| Crystal | Space group | Method | DOS at the Fermi level [per eV per atom] |
|---|---|---|---|
| Ir2Ni5Co | Pbam | r²SCAN | 1.00 |
| Tl3Ce3FeSe8 | R-3m | r2SCAN+rVV10 | 0.93 |
| Au2RhTa | Pmma | r²SCAN | 0.29 |
| Sr2In7Ga | P-4m2 | r²SCAN | 0.22 |
| Al3Ga8Zn2 | Cmmm | r²SCAN | 0.30 |
| Zn3Pd2Ba3 | Cmcm | r²SCAN | 0.56 |
| PdHfSi | P21/m | r²SCAN | 0.24 |
| Al3InIr2Ca2 | Cm | r²SCAN | 0.47 |
| Fe2Na3Cl8 | C2/m | r2SCAN+U+rVV10 | 0.59 |
| AlMg4Sc3 | Immm | r²SCAN | 0.68 |
| Pd2Ba7Na3 | Cmmm | r²SCAN | 0.74 |
| La2CoAu | Amm2 | r²SCAN | 0.63 |
| Au2LaGe2 | I4/mmm | r²SCAN | 0.27 |
| InAgScLa | F-43m | r²SCAN | 0.79 |
| Au2Pd3Mg | Cmmm | r²SCAN | 0.25 |
| Al2Y7Te2 | Imm2 | r²SCAN | 0.46 |